First-principles data

DFT (r2SCAN) run on N4Sc3V [Cmmm] finished: shear modulus μ = 175 GPa, Young's modulus E = 416 GPa
DFT (r2SCAN) run on Gd2HgS4 [Fd-3m] finished: shear modulus μ = 22 GPa, Young's modulus E = 58 GPa